## amorphous SiO₂ with a surface OH density of 4.1 nm⁻², etch step (*O)3SiF + HCl(g) + NH3(g) → (*O)2SiClF + *OH + NH3(g) (HCl breaking the Si-O back bond, with NH3 as the proton's relay), Si site with initial bond lengths Si-F 1.58 Å and Si-O 1.60, 1.61, 1.63 Å, breaking the 1.63 Å bond, 1.45 nm² cell
r2SCAN+rVV10 results
remark: not checked against measurements; a proton is already shared or passed in the adsorbed state; one patch of a glass that a learned potential made; one site of one small amorphous model; the reference surface relaxed to a lower form; the surface is metastable, as it has a lower form
co-adsorption energy of both molecules before reaction (negative if bound): -1.74 eV

## β-Si₃N₄(0001) with surface group densities of 6.0 nm⁻² for OH and 6.0 nm⁻² for NH, etch step (*N)2(*NH)SiF + HF(g) + NH3(g) → (*N)(*NH)SiF2 + *NH + NH3(g) (HF breaking the Si-N back bond (to *N), with NH3 as the proton's relay), 1.50 nm² slab model
RPBE//r2SCAN+rVV10 results
remark: not checked against measurements; a proton is already shared or passed in the adsorbed state; the surface is metastable, as it has a lower form
co-adsorption energy of both molecules before reaction (negative if bound): -0.76 eV

## fluorinated monoclinic ZrO2(001), with 7.5 bridging F per nm², etch step *ZrF2 + *O + HF(g) + H2O(g) → *ZrF2-F + *O-H + H2O(g) (HF splitting its H-F bond over ZrF2 and O, with H2O as the proton's relay), 1.07 nm² slab model
HSE06-D3(BJ)//r2SCAN+rVV10 results
remark: not checked against measurements
co-adsorption energy of both molecules before reaction (negative if bound): -1.86 eV
reaction energy (from the separated reactants to the separated products): -1.41 eV
reaction energy (from the separated reactants to the adsorbed products, before desorption): -2.04 eV
desorption energy of the gaseous product: 0.63 eV

## dimer-reconstructed (100) face of Si₀.₅Ge₀.₅ with OH bound to each dimer's silicon atom and H to its germanium partner, alternating sides along the row, etch step (*Ge)(*GeH)(*Si)Si(OH) + HF(g) + HF(g) → (*Ge)(*Si)SiF(OH) + *GeH2 + HF(g) (HF breaking the Si-Ge dimer bond, with a second HF as the proton's relay), attack on the 2.46 Å bond of Si, initial distances to O, Si, Ge and Ge of 1.66, 2.36, 2.40 and 2.46 Å respectively, 1.22 nm² slab cell
r2SCAN+rVV10 results
remark: not checked against measurements; one random arrangement of the alloy
co-adsorption energy of both molecules before reaction (negative if bound): -1.46 eV